First-principles data

| compound | symmetry | system | theory | remark | emission width at 0 K (electron capture at charge -2) [eV] | emission width at 0 K (hole capture at charge -3) [eV] |
|---|---|---|---|---|---|---|
| 4H-SiC | P6₃mc | B–Mg defect pair (B_Si–Mg_Si), on the quasi-cubic site of Si and the quasi-cubic site of Si, net spin 1 μB at charge -2 and 0 μB at charge -3, in a metastable form at charge -3 | DD-r²SCAN | the pair isn't bound at some charges; such values missed their lab check | 0.46 | 0.43 |